Calculated properties

We ran r2SCAN+U on tetragonal potassium uranium molybdenum oxide K2UMoO6 (I4/mmm, #139) and found that its maximum local spin magnetic moment μ_spin within a sphere is 1.03 Bohr magnetons.
When cubic intermetallic LaYGaAl (F-43m, #216) is calculated with r²SCAN, the interband part of Im ε(ω) at a photon energy of 3 eV is 14 and the interband part of Im ε(ω) at a photon energy of 5 eV is 4.4.